DFT results

| formula | system | method | remark | isotropic ¹⁴N hyperfine coupling a [MHz] | axial ¹⁴N hyperfine coupling b (A∥ = a + 2b) [MHz] |
|---|---|---|---|---|---|
| wurtzite aluminium nitride | pair made of substitutional lithium on the aluminum site and substitutional sulfur on the nitrogen site (Li_{Al}–S_{N}), charge 0, spin 1/2, about Cs symmetry, nucleus: N with 3 Al at 1.89 to 1.90 Å and 1 Li at 2.21 Å, with the most spin | r²SCAN on HSE06 geometries | in a test radical the isotropic part was over 25% off the all-electron value | 41.6 | 33.5 |